DFT results

r2SCAN+rVV10 run on WSbO5 (P1, triclinic) finished: mass per unit volume = 7.33 g/cm3, formation energy ΔEcp relative to the most competing phases = 17 meV atom⁻¹, energy of cohesion = 5.62 eV per atom